Calculated properties

DFT (PBEsol) run on KRbMg4As2S2 in C222, No. 21 (remark: doubtful: it includes the strain energy of another functional's geometry) finished: energy relative to the composition-weighted average of RbMg2AsS and KMg2AsS in their I-4m2 forms = 1.552 meV atom⁻¹